Computed values

orthorhombic strontium tin oxide (#62), Cr<sub>Sn</sub>, 1 of 8 replaced | r2SCAN+rVV10 | net spin moment of the cell: 2 μB | largest spin moment on one atom: 1.801 μB
nickel(II) metavanadate (001) surface (#15), 8.0-Å-thick slab | HSE06 hybrid DFT | electron affinity: 5.2 eV
L12 CoPt<sub>3</sub>, Al<sub>Co</sub>, 1 of 8 replaced | GGA-PBEsol | lattice constant a: 3.835 Å | mean distance from the doped site to its 12 nearest neighbours: 2.723 Å | change in volume per atom: 0.574 %
AlSeO4F (P-1), neutral Al-on-Se antisite, 28-atom cell, from the pure elements | GGA-PBEsol | defect formation energy: 0.1 eV
Ca<sub>6</sub>MoO<sub>8</sub> (#225), H<sub>i</sub>[0], vs. pure elements, 30 atoms/cell | GGA-PBEsol (remark: doubtful) | defect formation energy: 1.0 eV
Zr4CuSe4S4 (F-43m), (001) surface, 15.6 Å film | TM | work function: 4.6 eV
AlRh<sub>2</sub>Ti (#139) | PET-MAD-S 1.6 (machine-learned potential) | elastic constant C44: 87.89 GPa | Poisson's ratio (Hill average): 0.342 | longitudinal speed of sound in a polycrystal: 5.774 km/s | transverse speed of sound in a polycrystal: 2.832 km/s | elastic Debye temperature: 392.1 K
La<sub>2</sub>Ni<sub>4</sub>PtSb<sub>3</sub> (#21), As<sub>Sb</sub> (5-fold site), 1 of 9 replaced | HSE06 hybrid DFT | density of states within about 0.4 eV of the Fermi level: 0.432 states/eV per atom
S<sub>6</sub>SnTaTi (#8), free-standing 2D crystal, layer count 1 | BEEF-vdW | work function: 5.9 eV
C<sub>6</sub>Ti<sub>5</sub>Zr (#12) | GGA-PBEsol | density of states within about 0.4 eV of the Fermi level: 0.163 states/eV per atom
C<sub>8</sub>MoNbZr<sub>6</sub> (#12), S<sub>C</sub> (site 2 of 4), 1 of 24 replaced | r2SCAN+SOC (remark: doubtful: the cell's symmetry or starting geometry may have kept it from a lower structure) | density of states within about 0.4 eV of the Fermi level: 0.236 states/eV per atom
As<sub>2</sub>In<sub>5</sub>N<sub>2</sub>Sb (11-20) surface (#160), 4.0-Å-thick slab | HSE06 hybrid DFT | calculated band gap: 2.0 eV
Ag<sub>7</sub>Au<sub>4</sub>Sb (110) surface (#12), 11.2-Å-thick slab | r2SCAN+D3(BJ) | work function: 4.5 eV
MnN<sub>2</sub>Ni (#122), Pt<sub>Ni</sub>, 1 of 8 replaced | SevenNet-0 (machine-learned potential) | substitution energy: 1.0 eV
SbSe2 (C2/m) | HSE06+D3 | mean spacing of the layers: 5.035 Å
ZnB2C8N8, neutral C vacancy (site 1 of 2) in a sheet, 19-atom cell | HSE06 hybrid DFT (remark: doubtful) | ionization energy: 10.3 eV
Ag<sub>2</sub>As<sub>2</sub>Si (110) surface (#122), 12.0-Å-thick slab | GGA-PBEsol | ionization energy: 5.0 eV
magnesium ditelluride (010) surface (#58), 14.1-Å-thick slab | HISS+SOC | ionization energy: 5.4 eV
CoSc<sub>3</sub>Zn<sub>2</sub> (#123) | BEEF-vdW | net moment: 0.1 μB/atom
rock-salt uranium monoarsenide | r2SCAN+SOC (remark: doubtful: the cells may be in different spin or electronic states, so their differences needn't come from the stated change) | largest spin moment on one atom: 2.165 μB | largest orbital moment on one atom, in size: 1.639 μB; vs lab value: ordered moment 1.9 μB (NaCl type, for U, type I phase, 63-127 K)
CoGa<sub>5</sub>U (#123) | TM | density of states within about 0.4 eV of the Fermi level: 0.878 states/eV per atom
Ga<sub>9</sub>ScY<sub>2</sub> (#123), Lu<sub>Y</sub>, 1 of 4 replaced | SevenNet-l3i5 (machine-learned potential) | substitution energy: 0.2 eV
Au<sub>5</sub>Cu<sub>6</sub>Ni (#65), V<sub>Au</sub>[0] (site 3 of 3), 36-atom supercell | r2SCAN meta-GGA | density of states within about 0.4 eV of the Fermi level: 0.346 states/eV per atom
Cd<sub>3</sub>Mg<sub>2</sub>STe<sub>4</sub> (010) surface (#8), 6.7-Å-thick slab | WC (remark: doubtful: it includes the strain energy of another functional's geometry) | surface energy: 0.4 J/m2
Br<sub>2</sub>CaH<sub>2</sub>O<sub>2</sub>Pb (#8), I<sub>Br</sub> (site 2 of 2), 1 of 8 replaced | PET-OMat-S (machine-learned potential) | substitution energy: 0.6 eV
Hg<sub>5</sub>Mn<sub>2</sub> (100) surface (#127), 4.9-Å-thick slab | r2SCAN+rVV10 (remark: doubtful: it includes the strain energy of another functional's geometry) | surface energy: 0.8 J/m2
zircon-type yttrium vanadate, C<sub>O</sub>, 1 of 24 replaced | r2SCAN+rVV10 | net spin moment of the cell: 2 μB | largest spin moment on one atom: 0.908 μB
HfPtZn (#189) | SevenNet-0 (machine-learned potential) | energy of formation: -0.8 eV/atom
MoPdTi<sub>2</sub> (#225), V<sub>Ti</sub>[0], 32-atom supercell | r2SCAN meta-GGA | density of states within about 0.4 eV of the Fermi level: 0.641 states/eV per atom
manganese aluminum (#221), Zn<sub>Mn</sub>, 1 of 16 replaced | r2SCAN meta-GGA | substitution energy: 0.6 eV
lapieite (CuNiS<sub>3</sub>Sb), (010) facet, 11.1-Å-thick slab | HISS | electron affinity: 4.5 eV
Ag2CdSiS2Se2 (C2), As substituting for Se, 1 in 8 | PET-OMat-S+D3(BJ) (machine-learned potential) | substitution energy: 1.4 eV